Simulation summary

[r2SCAN+rVV10 with HSE06 band edges] K3Au3Sb2 [R-3m], Ba on Au's site, in the growth that favours it most (remark: further charges may be stable): defect formation energy E^f for a mid-gap Fermi level = 2.14 eV
[r2SCAN with HSE06 band edges] CuAlCl4 [P-42c], O on Cl's site, in the growth that favours it most: formation energy in the +1 charge state with the Fermi level at the valence band maximum = 1.78 eV, formation energy in the 0 charge state with the Fermi level at the valence band maximum = 2.20 eV, formation energy in the -1 charge state with the Fermi level at the valence band maximum = 4.03 eV
[HSE06] SrGa2O4 [P21/c], Ga on Sr's site, site 4e at 0.22 0.61 0.23: (+/0) defect level above the top of the valence band = 2.73 eV, (+/0) defect level below the bottom of the conduction band = 1.84 eV, (0/-) defect level above the top of the valence band = 3.09 eV, (0/-) defect level below the bottom of the conduction band = 1.48 eV
[r2SCAN with HSE06 band edges] magnesium orthogermanate [Pnma], hydrogen interstitial (H_i): number of unpaired spins in charge state +1 = 0.00, number of unpaired spins in charge state 0 = 1, number of unpaired spins in charge state -1 = 0.00
[r2SCAN with HSE06 band edges] In4O9Sc2 [P-3c1], scandium-site magnesium (Mg_Sc) (remark: further charges may be stable): FWHM at room temperature of the luminescence from electron capture by a centre of charge 0 = 0.62 eV
[HSE06] zinc-blende GeSi, complex of silicon-site arsenic and a hydrogen interstitial (As_Si–H_i), ordered alloy structure (remark: As_Si–H_i(0) can rearrange into a lower defect; As_Si–H_i can rearrange into a lower defect): net spin magnetic moment m_s at defect charge 0 = 0 Bohr magnetons
[r2SCAN with HSE06 band edges] LiNbO3-type magnesium titanate [R3c], titanium antisite on the magnesium site (Ti_Mg): number of unpaired spins in charge state +2 = 0.00, number of unpaired spins in charge state +1 = 1, number of unpaired spins in charge state 0 = 2, number of unpaired spins in charge state -1 = 3
[r2SCAN with HSE06 band edges] fresnoite (Ba2O8Si2Ti), native oxygen interstitial (O_i): (2+/0) defect level above the top of the valence band = 1.60 eV, (2+/0) defect level below the bottom of the conduction band = 4.25 eV, (0/2-) defect level above the top of the valence band = 3.39 eV, (0/2-) defect level below the bottom of the conduction band = 2.46 eV
[r2SCAN+rVV10] Ag0.125Cu0.875AlTe2 [I-42d], disordered solid solution: mean separation between nearest-neighbor copper and tellurium atoms = 2.57 Å, mean separation between nearest-neighbor silver and tellurium atoms = 2.73 Å
[r2SCAN with HSE06 band edges] silver hexafluoroantimonate [Ia-3], hydrogen interstitial (H_i), growth conditions most conducive to defect formation: formation energy in the +1 charge state with the Fermi level at the valence band maximum = -1.10 eV, formation energy in the -1 charge state with the Fermi level at the valence band maximum = 4.02 eV
[r2SCAN with HSE06 band edges] Ba3O4Sr [Cmmm], barium antisite on the strontium site (Ba_Sr): number of unpaired spins in charge state +1 = 1, number of unpaired spins in charge state 0 = 0.00
[r²SCAN] LaGa0.875Cu0.125O3 [R-3c], disordered solid solution: E_form = -2.87 eV per atom
[r2SCAN with HSE06 band edges] LiSe2Tb [R-3m], native lithium interstitial (Li_i), growth conditions most conducive to defect formation: defect formation energy E^f for a mid-gap Fermi level = -0.40 eV
[r²SCAN] TiTa3N4 [Pm-3m], (221) surface, ending in TiTaN2 over Ta2N2: electron work function = 4.50 eV
[r²SCAN] ZnGeAs2 [R3m], (10-11) surface, ending in As over Ge: electron work function = 5.23 eV
[r²SCAN] NbH [Cccm], (111) surface, ending in H over 2 Nb: vertical relaxation of surface hydrogen (negative towards the centre of the slab) = 0.21 Å
[r2SCAN+rVV10] RbSn2Br5 [I4/mcm], (001) surface, ending in half a plane of Rb over 2 Br: isotropic surface stress f (tensile positive) = -0.1 N/m
[r2SCAN+rVV10] SnTe0.1Se0.9 [Pnma], disordered solid solution: E_form = -0.45 eV per atom
[r2SCAN with HSE06 band edges] BeCd3S4 [P-43m], beryllium-site lithium (Li_Be), growth conditions most conducive to defect formation (remark: further charges may be stable): formation energy in the +1 charge state with the Fermi level at the valence band maximum = 0.83 eV, formation energy in the -1 charge state with the Fermi level at the valence band maximum = 1.40 eV
[r²SCAN] TaFeP [Pnma], (210) surface, ending in P over Ta: electron work function = 4.37 eV
[r2SCAN with HSE06 band edges] parascandolaite (potassium magnesium fluoride), magnesium-site aluminum (Al_Mg) (remark: further charges may be stable): number of unpaired spins in charge state +1 = 0.00, number of unpaired spins in charge state 0 = 1
[r2SCAN with HSE06 band edges] HfNa2O7Si2 [P-1], oxygen-site nitrogen (N_O), 2i site at (0.22, 0.61, 0.83) (remark: further charges may be stable): (0/-) defect level above the top of the valence band = 2.37 eV, (0/-) defect level below the bottom of the conduction band = 4.11 eV
[r²SCAN] CuGeInS4 [I-4], Ge–In antisite pair, charge: 0: formation energy of a close antisite pair = 0.77 eV
[HSE06] 2H-AgCoO2 [P63/mmc], Co vacancy: (2-/3-) defect level above the top of the valence band = 1.99 eV, (2-/3-) defect level below the bottom of the conduction band = 0.77 eV